| Compound | Space group | Case | Theory | Work function [eV] |
|---|---|---|---|---|
| AuSn | - | slab cut parallel to the (110) plane, ca. 15 Å thick | DFT-r2SCAN | 4.37 |
| Pt2RuSc3 | - | slab cut parallel to the (10-10) plane, ~12 Å thick ({211} of the parent cubic lattice), outermost Pt replaced by Ir | DFT-r2SCAN | 3.59 |
| VMo3 | Immm | (010) surface, 4.4 Å film | DFT-r2SCAN | 4.47 |
| LaYS2 | R-3m | (11-20) surface, 7.9 Å film | MS-PBEl | 2.19 |